When Sn on the Fe site in L10 NiFe (on 1 of 16 sublattice sites) is calculated with PBEsol+DMFT, the maximum long-time d-shell magnetic moment in the paramagnetic phase is 2.220 μ_B and the largest instantaneous d-shell magnetic moment is 2.576 μ_B.
When the (111) face of UGe3 [Pm-3m, no. 221] (t_film = 7.2 Å) is calculated with r²SCAN, the D(E) averaged from about 0.2 eV below to about 0.2 eV above EF is 1.248 states/eV per atom.
When Hf3Si [Pm-3m, no. 221] is calculated with PET-OMAD-S (machine-learned potential), the atomic volume is 18.8 Å³ per atom.
We ran optB88-vdW on the (010) face of Ag2Cu3In [Cm, no. 8] (t_film = 9.1 Å) and found that its D(E) averaged from about 0.2 eV below to about 0.2 eV above EF is 0.384 states/eV per atom.
When Sn on the Bi site in SrCaAgBi [F-43m, no. 216] (on 1 of 8 sublattice sites) is calculated with r2SCAN+D3(BJ)-ATM, the calculated electronic gap between occupied and empty levels is 0.000 eV.
We ran r²SCAN on Ni on the Cu site (6-fold site) in SrPtCu4 [P-6m2, no. 187] (on 1 of 24 sublattice sites) and found that its energy of substitution is 0.31 eV.
We ran DFT-LDA on Ca2Pd4SnGe3 [C222, no. 21] and found that its D(E) averaged from about 0.4 eV below to about 0.4 eV above EF is 0.468 states/eV per atom.
We ran rMS-RPBEl on Cd substituting for Ag (site 3 of 3) in ZrAg5 [P4/mmm] (1 in 20) (remark: doubtful: it includes the strain energy of another functional's geometry) and found that its energy of substitution is -0.15 eV.
We ran r²SCAN on Pt on the Y site in wakefieldite (YVO4) (on 1 of 6 sublattice sites) and found that its net spin magnetic moment per cell is 1 μ_B and its largest atomic spin magnetic moment is 0.480 μ_B.
When a two-dimensional crystal of ZrSnS2Te2 [Pm, no. 6] (5 layers thick) is calculated with HSE06+D3(BJ), the D(E) averaged from about 0.2 eV below to about 0.2 eV above EF is 0.199 states/eV per atom.
When VIrRhCo [P2/m, no. 10] is calculated with r²SCAN, the lattice parameter along the a axis is 3.602 angstrom, the unit-cell parameter b is 3.738 angstrom, the c is 3.761 angstrom, the density ρ is 13.28 g/cm3, the mean nearest-neighbour (NN) spacing is 2.595 angstrom and the mean interatomic distance between vanadium and its 12 nearest neighbouring atoms is 2.617 angstrom.
When a two-dimensional crystal of Sr2SeBr2 [R-3m, no. 166] (2 layers thick) is calculated with HSE06+D3, the valence band maximum below the vacuum level is 7.38 eV.
We ran r2SCAN+D3(BJ)-ATM on S substituting for O (site 2 of 2) in 9R-BaRuO3 [R-3m] (1 in 18) and found that its D(E) averaged from about 0.4 eV below to about 0.4 eV above EF is 0.591 states/eV per atom.
We ran mBEEF on S on the Te site (next to 3 Cu and 1 Sn) in Cu2SnTe3 [Cm, no. 8] (on 1 of 15 sublattice sites) (remark: doubtful: it includes the strain energy of another functional's geometry) and found that its energy of substitution is -0.09 eV.
We ran r2SCAN+D3(BJ) on a neutral H interstitial in In2SeS [Imm2] (32-atom cell, from the pure elements) and found that its formation enthalpy is 1.61 eV.
We ran HSE on SrMg3Cu8 [P3m1, no. 156] and found that its D(E) averaged from about 0.4 eV below to about 0.4 eV above EF is 0.286 states/eV per atom.